Compound; Space group; System; Method; Remark; E_surf [J/m2]
TaIrO4; C2/m; (100) slab, 11.9 Å thick film; OFR2; doubtful: it includes the strain energy of another functional's geometry; 1.57
ZrAu2Al; Fm-3m; (110) slab, 9.3 Å thick film; EAM (force field); -; 1.01
Na2PtS2; Cmc21; (100) surface, 3.6 Å film; SevenNet-l3i5 (machine-learned potential); -; 0.65
K4ZnSb2; R-3m; (11-20) slab, 14.8 Å thick film; r²SCAN+rVV10; -; 0.34